Computed values

Y2Sc2Te3Se2S2 (P-1) by r2SCANh => formation energy -1.79 eV per atom
Bi2In2Se5 (P-3m1, #164) by r2SCAN+rVV10 => formation energy -0.48 eV per atom
chromium monoboride (Cmcm, #63) by PBEsol => formation energy -0.58 eV per atom [experimental value: formation enthalpy -75.4 kJ/mol (orthorhombic)]
Ti2SnO6 (P-31m) by HSE06 => formation energy -2.64 eV per atom
MgSi4C4 (R-3m, #166) by HSE06 => formation energy -0.18 eV per atom
In2NbS2 (P-6m2, #187) by r2SCAN+rVV10 => formation energy -0.86 eV per atom
LiMgAlF6 (P-31c) by r²SCAN => formation energy -3.72 eV per atom
YBiTe (I4/mmm, #139) by r2SCAN+rVV10 => formation energy -1.19 eV per atom